MgSiO3 (magnesium metasilicate) (space group Cm); DFT-PBEsol; ε(0): 13.8; vs lab value: MgSiO3 (enstatite, Pbca): static permittivity = 8 (typical rounded value, at MHz to GHz)
Sc2C3N6 (space group C2/m); DFT-PBEsol; ε(0): 15.0
MgNiO3 (space group R-3); DFT-PBEsol (remark: doubtful); ε(0): 13.1
BaCaCdPAs (space group Cmc21); DFT-PBEsol (remark: doubtful); ε(0): 18.7
BaCa3Sb2O (space group I4mm); DFT-PBEsol (remark: doubtful: two programs disagree under PBEsol); ε(0): 19.5
Sr2In3GaO8 (space group R-3m); r2SCAN+D3(BJ)-ATM; ε(0): 10.2
K3NaAg2SbBi (space group Pm); DFT-PBEsol (remark: doubtful); ε(0): 15.0
Mg5Zn7Ge6O24 (space group P1); DFT-r2SCAN; ε(0): 6.9